First-principles data

Within DFT (r2SCAN), ordered BaFe2As0.5P1.5 [#38] is found to have a dNN(Fe–P) of 2.32 Å, a dNN(Fe–As) of 2.42 Å, a dNN(Ba–As) of 3.32 Å and a dNN(Ba–P) of 3.34 Å.
Within DFT (r2SCAN), Y6CuAu5 [#65] is found to have a dNN(Y–Au) of 3.01 Å and a dNN(Y–Cu) of 3.07 Å.
Ba3Au8 [Immm] was studied in DFT (r2SCAN), where its Au–Au nearest-neighbor distance equals 2.71 Å and its dNN(Ba–Au) equals 3.44 Å.
Mn6Ge5 [#12] was studied in DFT (r2SCAN), where its Mn–Mn nearest-neighbor distance equals 2.43 Å and its dNN(Mn–Ge) equals 2.47 Å.